Simulation summary

Within PBEsol, Rh2CeB2C(100) surface (space group I4/mmm) (7.6 Å thick layer) is found to have a workfunction of 4.23 eV. Within sX-LDA, YKTe2(10-10) surface (space group R-3m) (7.7 Å thick layer) is found to have a calculated lowest direct band-gap energy E_dir of 1.265 eV. IrTa(100) surface (space group I41/amd) (9.7 Å thick layer) was studied in r2SCAN, where its mean nearest-neighbour distance equals 2.686 Å, its film thickness measured between the outermost atomic centers equals 7.652 Å and its minimum distance between any two atoms equals 2.656 Å. Within optB88-vdW, a neutral missing S atom in braggite (Pt3PdS4) (32-atom simulation cell, with respect to the elemental phases) is found to have a defect formation energy of 3.81 eV. Within HISS, a neutral missing I atom (site 1 of 3) in Sc2I3 (space group C2/m) (periodic cell with 30 atoms) is found to have a calculated widest gap in the density of states around EF of 0.899 eV, a calculated energy separation between the highest filled and lowest empty states of 0.899 eV, a total magnetization of the cell of 1 Bohr magnetons and a highest spin moment of any atom of 0.243 Bohr magnetons. Within r2SCAN, AlPd9V2 (space group P4/mmm) is found to have a density of states within about 0.4 eV of the Fermi energy of 0.766 states/eV per atom, a spin polarisation of the electronic states near the Fermi level of 39.50 % and a highest spin moment of any atom of 1.509 Bohr magnetons. Within v2-sregTM, a neutral missing Sr atom in CuCaSrGe2Si (space group Fmmm) (periodic cell with 24 atoms) is found to have a density of states within about 0.4 eV of the Fermi energy of 0.323 states/eV per atom. Within SCAN0, Al replacing Zn (site 2 of 3) in Zn5Mg2O7 (space group R-3m) (with 20% aluminum) is found to have a calculated widest gap in the density of states around EF of 0.462 eV and a calculated energy separation between the highest filled and lowest empty states of 0.000 eV. Within PBEsol, a neutral As interstitial in Al6P4AsSb (space group Pm) (48-atom cell, from the pure elements) (remark: doubtful) is found to have a defect formation energy of 2.79 eV. Ag4Mg2Sr(100) surface (space group I4/mmm) (3.6 Å thick layer) was studied in PET-OMAD-S (machine-learned potential), where its γ_surf equals 1.02 J/m². A neutral B vacancy in Y5BSe4 (space group I4/m) (40-atom cell, from the pure elements) was studied in OFR2 (remark: doubtful: it includes the strain energy of another functional's geometry), where its defect formation energy equals 1.60 eV. V substituting for Al in rhombohedral BiAlO3 (space group R3c) (7.14% V) was studied in r2SCAN (remark: doubtful: the run may have ended in a false, metastable or unconverged electronic or spin state), where its calculated widest gap in the density of states around EF equals 2.047 eV and its calculated energy separation between the highest filled and lowest empty states equals 0.000 eV.